## CH₃ adsorbed on Ru(0001) precovered with 1.3 dmpd per nm², 1.59 nm² cell, dmpd: 2,4-dimethylpentadienyl
rev-vdW-DF2 results
remark: this method missed its lab check on clean surfaces
E_ad (negative = bound): -2.32 eV

## Ge(100)-(2×1), with one I on each dimer atom, etch step (*Ge)2(*GeI)GeI + HF(g) → (*Ge)2(*GeI)GeF + HI(g) (HF replacing I), 1.28 nm² cell
transition-state theory on HSE06-D3(BJ)//r2SCAN+rVV10 with a CCSD(T) cluster correction results
remark: r2SCAN+rVV10 missed its lab check on barriers
log10 of the gas-surface reaction rate per open site in s⁻¹ at 1 Torr and 25 °C, gas phase as the initial state: -20.0
log10 of the gas-surface reaction rate per open site in s⁻¹ at 1 Torr and 250 °C, gas phase as the initial state: -10.1
log10 of the gas-surface reaction rate per open site in s⁻¹ at 1 Torr and 600 °C, gas phase as the initial state: -4.7
log10 k (k in s⁻¹) at 25 °C, starting from the adsorbed state: -13.6

## H-precovered InN(0001̄), reaction In(CH3)3(g) + H* → In(CH3)2* + CH4(g) (exchange with a surface group; the molecule's C atom bonds to the surface group's H atom, and the rest of the molecule stays on the surface) at a surface N atom, fractional H surface coverage 0.75, slab supercell with 1.30 nm² surface area per side
RPBE//r2SCAN+rVV10 results
remark: not checked against measurements; includes a rearrangement after desorption
desorption energy of the volatile product: -0.37 eV

## gaseous SnCl4(NH3), name: amminetetrachlorotin
binary-encounter-Bethe (BEB) theory on G0W0 levels//ωB97X-D3(BJ) results
remark: not checked against measurements
rate coefficient for ionization by electron impact (Maxwell–Boltzmann distribution, k_BT_e = 2 eV): 3.9e-16 m³/s
rate coefficient for ionization by electron impact (Maxwell–Boltzmann distribution, k_BT_e = 3 eV): 3.8e-15 m³/s
rate coefficient for ionization by electron impact (Maxwell–Boltzmann distribution, k_BT_e = 5 eV): 2.7e-14 m³/s
rate coefficient for ionization by electron impact (Maxwell–Boltzmann distribution, k_BT_e = 10 eV): 1.5e-13 m³/s

## H-decorated N_Si near the (001) Si–Si₂N₂O interface, 3.9 Å on the silicon side of interface no. 1
HSE06 results
remark: one site in one model; an unsure charge correction; not checked against measurements
energy released on binding a free H atom, with the defect in charge state +1 both before and after: 5.17 eV
hydrogen binding energy referenced to the free atom for a Fermi level at the silicon valence band edge (positive when bound): 4.99 eV
binding energy E_b with respect to a free H atom (E_F at Si mid-gap, E_b > 0 if bound): 4.28 eV

## amorphous Ga-Zn mixed oxide with a molar Ga-to-Zn ratio of 5:1, O atom (bonded to 3 Ga; 3.09 Å from the defect) at an O vacancy holding one H (charge +1; as H on metal; the missing O was bonded to 3 Ga; nearest metals Ga at 1.7 Å, Ga at 1.8 Å, Ga at 2.6 Å, Ga at 3.3 Å and Ga at 3.4 Å)
r2SCAN results
remark: not checked against measurements; a learned potential made the glass; includes a lasting rearrangement of the glass; without the cell's charged background, about 0.2 eV higher per unit of positive charge; with the core hole its sign may differ
O 1s BE shift (initial state only) vs. mean O BE of the defect-free film: 0.12 eV
initial-state chemical shift of the O 1s XPS binding energy from the same atom's defect-free value: 0.22 eV

## hexagonal gallium(III) nitride, B_{Ga}–Be_{Ga}, q = 0, point group Cs
PBEsol at r2SCAN's lattice results
average distance between the defect B atom and 3 neighboring N atoms: 1.631 Å
average distance between the defect Be atom and 3 neighboring N atoms: 1.715 Å

## transition state in the aqueous oxidation of the Ge-H bond of GeH2(SiH3)-H (a cluster model of SiGe) by H2O2 with HCl, 3 further explicit waters, etchant at 1 mol/L, its parts already together, one-step oxidation; at this point: Ge-O forms, H-O forms, Ge-H breaks and O-O breaks
B3LYP-D4/C-PCM results
Ge–H distance to the leaving group: 1.624 Å
magnitude of the imaginary vibrational frequency: 804 1/cm
Ge-O distance (forming bond): 3.027 Å
entering group–reaction centre–leaving group angle: 8 °

## AlHI* → AlI* + H* on Al/Cu-terminated η2-CuAl(001) (axes b < c < a)
r2SCAN+rVV10//rev-vdW-DF2 results
remark: the same calculation in rev-vdW-DF2 missed its lab check
activation barrier relative to the adsorbed reactant: 0.79 eV

## adsorbate-free Co (0001) facet, I atom (bonded to Hf, and to 3 Co of the surface) of intact adsorbed HfI4, surface coverage 1.19 nm⁻²
RPBE ΔSCF on r2SCAN+rVV10 geometries results
remark: its lab check passed, but had no case like this
I 3d5/2 core-level binding energy relative to E_F (calibrated against one experimental peak): 620.01 eV

## amorphous In-Ga-Zn oxide (In:Ga:Zn = 1:3:2), Zn atom (bonded to 4 O at 1.91 to 2.12 Å), defect-free, quenched sample 6
LAK on r2SCAN geometries results
remark: such values missed their lab check; a learned potential made the glass
QCC C_Q for Zn-67: 23.2 MHz

## monoclinic HfO₂(001) film on an amorphous SiO₂ substrate, Si atom (bonded to 3 O at 1.56 Å; 2.5 Å from the defect's centre; 3.8 Å into the amorphous SiO2 from the interface) at an O vacancy (charge +2; 4.6 Å into the amorphous SiO2 from the interface) in a stack
HSE06 results
remark: one small model of the interface
Si IAO charge (ground state): 1.89 e